DFT results

- Hf2Ge [No. 140], zinc at the germanium position, 1 in every 8 substituted: rev-vdW-DF2 density of states within about 0.4 eV of the Fermi level 0.590 states/eV per atom
- LaBiO4 [No. 15], (0 0 1) slab, 6.2 Å thick: r2SCAN meta-GGA electron affinity 4.44 eV
- MgAgSn [I4/mmm]: r2SCAN meta-GGA volume 21.7 Å³ per atom
- Hf2VSe3Te3 [Cm], sheet, 1 layer: r2SCAN+D3(BJ) net magnetic moment 0.17 μB per atom